Calculated properties

DFT-r2SCAN run on hexagonal Hf₆CoP₂ in P6̄2m, no. 189 finished: enthalpy of formation = -0.79 eV/atom
DFT-r2SCAN run on Pd2AuGa4 in C2/m finished: enthalpy of formation = -0.40 eV/atom
DFT-r2SCAN run on cubic VCr₂Fe in F4̄3m, no. 216 finished: enthalpy of formation = 0.06 eV/atom
r2SCAN+rVV10 run on monoclinic C₃H₅KO₄ in P2₁/c, no. 14 finished: enthalpy of formation = -0.93 eV/atom
DFT-r2SCAN run on tetragonal RhRuO₄ in I4₁md, no. 109 finished: enthalpy of formation = -1.10 eV/atom
DFT-r2SCAN run on tetragonal Ba₂Ag₄In₃Ga in P4̄m2, no. 115 finished: enthalpy of formation = -0.32 eV/atom
DFT-r2SCAN run on hexagonal AgCuO₂ in P6₃/mmc, no. 194 finished: enthalpy of formation = -0.51 eV/atom
DFT-r2SCAN run on monoclinic Y₂Nb₄In₃C₃ in C2/c, no. 15 finished: enthalpy of formation = -0.61 eV/atom
DFT-r2SCAN run on cubic CuPt₄Se₈ in F4̄3m, no. 216 finished: enthalpy of formation = -0.40 eV/atom
DFT-r2SCAN run on monoclinic MnNi₃Cu₄ in C2/m, no. 12 finished: enthalpy of formation = -0.01 eV/atom
r2SCAN+rVV10 run on monoclinic Na₂InNp₃Te₆ in C2/m, no. 12 finished: enthalpy of formation = -1.19 eV/atom
DFT-r2SCAN run on monoclinic CaMgTi₂O₆ in C2/c, no. 15 finished: enthalpy of formation = -3.25 eV/atom
r2SCAN+rVV10 run on monoclinic C₇H₅Br₂NS in P2₁/c, no. 14 finished: enthalpy of formation = 0.05 eV/atom
DFT-r2SCAN run on Ti10Sn3Sb3 in P-62m finished: enthalpy of formation = -0.47 eV/atom
r2SCAN+rVV10 run on monoclinic CaLa₅Se₆ in C2/m, no. 12 finished: enthalpy of formation = -2.26 eV/atom
DFT-r2SCAN run on cubic Rb₂KMnH₆ in Fm3̄m, no. 225 finished: enthalpy of formation = -0.22 eV/atom
DFT-r2SCAN run on monoclinic PtGeSi in P2₁/c, no. 14 finished: enthalpy of formation = -0.37 eV/atom
DFT-r2SCAN run on monoclinic Sr₆Ag₂S in P2₁/c, no. 14 finished: enthalpy of formation = -0.62 eV/atom
r2SCAN+U+rVV10 run on CsPmMnBr6 in P312 finished: enthalpy of formation = -1.81 eV/atom
DFT-r2SCAN run on Mg2GaAl in P21/m finished: enthalpy of formation = -0.05 eV/atom
DFT-r2SCAN run on rhombohedral Nb₃Cr in R3̄m, no. 166 finished: enthalpy of formation = 0.13 eV/atom
DFT-r2SCAN run on trigonal Rb₂Zr(PO₄)₂ in P3̄, no. 147 finished: enthalpy of formation = -2.82 eV/atom
r2SCAN+U run on monoclinic RbGdFeO₃ in P2₁/m, no. 11 finished: enthalpy of formation = -2.32 eV/atom
DFT-r2SCAN run on orthorhombic Ca₅YMg₄ in Pmmm, no. 47 finished: enthalpy of formation = -0.03 eV/atom